DFT results

crystal; symmetry; case; functional; remark; result
MgCd₄Te₅; R3m; As_Te (site 5 of 5), 1 of 20 replaced; MACE-MPA-0 (machine-learned potential); -; energy of substitution 0.87 eV
Sn₂Pt₂S₅Se₃; Pm; neutral V_S (site 5 of 5), 24-atom host supercell; GW (G0W0 from r2SCAN); doubtful; calculated largest E_g near the Fermi energy 0.766 eV
TlMo₂O₂Cl₇; P1̄; neutral V_O (site 1 of 2), 24-atom host supercell; PBEsol; doubtful: the result may have an error that comes from the set-up or the analysis; maximum atom-resolved spin moment 1.983 μB
AgCr₄MnSe₈; I4̄m2; -; PBEsol+DMFT; -; "largest local d moment surviving at long times in the paramagnet 4.329 μB; highest instantaneous on-site magnetic moment of the d electrons 4.395 μB"
CsRb₂ScF₆; Fm3̄m; -; LDA; -; ΔH_f -3.41 eV atom⁻¹
TiAgCu₄; F4̄3m; neutral V_Ti, 24-atom host supercell; r²SCAN; -; DOS near E_F (about ±0.4 eV) 0.582 states/eV per atom
Cs₂TlTiCl₆; Fm3̄m; Ru_Ti, 1 of 4 replaced; r²SCAN; -; maximum atom-resolved spin moment 0.734 μB
MnFe₄(010) slab; Fmmm; 7.8 Å thin film; MACE-MPA-0 (machine-learned potential); -; surface energy σ 2.43 J/m^2
InGa₂As₃; Pmm2; Al_Ga (site 2 of 3), 1 of 8 replaced; BLYP; -; calculated HOMO-LUMO gap 0.070 eV
YNbAsO; P4/nmm; neutral Y_Nb, vs. pure elements, 32 atoms/cell; PBEsol; doubtful; energy of formation 0.70 eV
Cs4Au4I7Br5; Cmm2; -; r²SCAN; -; "density ρ 5.509 g cm⁻³; average nearest-neighbor distance 2.879 Å; unit cell dimension a 11.52 Å; unit-cell parameter b 11.54 Å; c lattice constant 11.82 Å; average Br nearest-neighbor distance 2.458 Å"
Ni₃CuAl₄; Im3̄m; Zn_Al, 1 of 16 replaced; r²SCAN; -; "unit cell dimension a 5.764 Å; average distance from the dopant site to its 8 nearest neighbors 2.517 Å; per-atom volume change ΔV/V_0 -0.129 %"
Zr6PdSn2; P31m; neutral Sn interstitial, 27-atom cell; LAK; -; DOS near E_F (about ±0.4 eV) 0.710 states/eV per atom
ZnCdSi₂As₄; I4̄; -; HSE06; -; ΔH_f -0.24 eV atom⁻¹
MnCrF₅; C2/c; Cd_Cr, with 25% cadmium; HLE17; -; "total spin moment m_s of the cell 27.97 μB; maximum atom-resolved spin moment 4.585 μB"
Be₂Hg₅Te₇; Cm; -; r²SCAN; -; "unit cell dimension a 7.727 Å; unit-cell parameter b 4.461 Å; c lattice constant 25.99 Å"
Ti₂Pt₃Zn₂(0001) slab; R3̄m; 6.6 Å thin film; r²SCAN; -; "average nearest-neighbor distance 2.571 Å; film thickness (nucleus to nucleus) 5.121 Å; shortest interatomic distance d_min 2.560 Å"
Sn₂Ge₃SeTe₄(100) slab; Imm2; 4.2 Å thin film; r²SCAN; -; "average nearest-neighbor distance 2.781 Å; film thickness (nucleus to nucleus) 2.237 Å; shortest interatomic distance d_min 2.600 Å"
TiZnGa(112̄0) slab; P6̄m2; 4.2 Å thin film; PBEsol+DMFT; -; calculated bandgap energy 0.00 eV
InAl₃P₃Sb; R3m; Zn_Al (next to 4 P), 1 of 12 replaced; SevenNet-l3i5 (machine-learned potential); -; energy of substitution 0.68 eV
AgPb₂ClBr₄(100) slab; C2/m; 11.9 Å thin film; MACE-MPA-0+D3(BJ) (machine-learned potential); -; surface energy σ 0.42 J/m^2
IrPt₈(001) slab; I4/mmm; 7.8 Å thin film; LDA; -; DOS near E_F (about ±0.2 eV) 1.708 states/eV per atom
Hf₂GaC(112̄0) slab; P6₃/mmc; 6.5 Å thin film; PBEsol; -; DOS near E_F (about ±0.2 eV) 0.671 states/eV per atom
Cd₅SeS₂Te₂; Cm; -; r²SCAN; -; conduction-band effective mass 0.10 m_e
RbPS₃(110) slab; Immm; 10.7 Å thin film; LDA; -; electron affinity (EA) 3.35 eV
Pt₃NiAl₄; P4/mmm; neutral V_Pt (14-fold site), 32-atom host supercell; r²SCAN; -; "average outward breathing displacement of the defect's nearest neighbours -0.057 Å; maximum atomic displacement in the host lattice 0.174 Å"
KTl₂Br₃; Immm; -; HSE06; -; "unit cell dimension a 4.757 Å; unit-cell parameter b 6.719 Å; c lattice constant 14.30 Å; density ρ 4.997 g cm⁻³; average nearest-neighbor distance 3.344 Å; shortest interatomic distance d_min 3.329 Å"
double perovskite Cs2NaSbCl6; Fm-3m; neutral Sb vacancy, 40-atom cell, from the pure elements; r²SCAN; -; energy of formation 5.31 eV
Sr2ZnAsBi; Cmc21; neutral Sr vacancy (10-fold site), 30-atom cell, from the pure elements; HSE06; doubtful: it includes the strain energy of another functional's geometry; energy of formation 4.10 eV
ScNiSn(110) slab; F4̄3m; 4.3 Å thin film; PBEsol; -; WF 3.81 eV
Hf₅PtZn₄(101) slab; P4/mmm; 12.9 Å thin film; PET-OMat-S (machine-learned potential); -; surface energy σ 1.59 J/m^2
V₄Al₃(100) slab; I4/mmm; 6.2 Å thin film; HISS; -; WF 3.39 eV